HfVSe4 (P21/m) was studied in rVV10, where its mean density of states in a window of roughly ±0.4 eV centred on EF equals 0.467 states/eV per atom, its spin polarization near the Fermi level equals 60.79 %, its G_VRH equals 19.72 GPa, its VRH-averaged elastic modulus E equals 50.32 GPa, its highest spin magnetic moment among all atomic sites equals 1.179 μ_B and its polycrystalline Poisson's ratio ν (Hill average) equals 0.276.